NiSi3P4 [Pmn21, no. 31], element: P / r2SCAN, with a core hole / site-averaged phosphorus 2p3/2 XPS binding energy calculated with a core hole: 129.37 eV / span of 2p3/2 XPS binding energies over all phosphorus sites: 0.16 eV